{"formula": "clean monoclinic HfO2(-111) slab", "case": "O atom (bonded to C and Si) of intact adsorbed Si(OEt)4, adsorption density 0.76 nm⁻²", "xc": "r2SCAN on r2SCAN+rVV10 geometries", "Q_Bader of O (ground state) [e]": -1.39, "net Bader charge of the core-ionized oxygen atom, core-hole charge included [e]": -0.80, "adsorbate Bader electron gain in the core-hole state (overstates charge transfer)": 0.14}